Simulation summary

Task: estimate the DFT (PBEsol) result for trigonal GaAl<sub>2</sub>P<sub>2</sub>As in P3m1, trigonal (+1.5% biaxial strain in the (0001) plane).
Answer: theoretical smallest direct gap 1.304 eV